Computed values

With r2SCAN, we obtain for an O atom (bonded to 2 In and 2 Ga; 3.95 Å from the defect) at interstitial H (charge -1; as H on metal; nearest metals Ga at 1.5 Å, Zn at 2.5 Å, In at 2.6 Å, Zn at 2.9 Å and In at 3.3 Å) in melt-quenched amorphous InGaZnO4 (quench rate 270 K/ps) (remark: not checked against measurements; a learned potential made the glass; usually not the lowest form at this charge; without the cell's charged background, about 0.2 eV higher per unit of positive charge; with the core hole its sign may differ) an initial-state O 1s binding-energy shift (relative to its element's mean in the defect-free film) of 0.20 eV and an initial-state O 1s binding-energy shift (relative to the same atom without the defect) of 0.10 eV.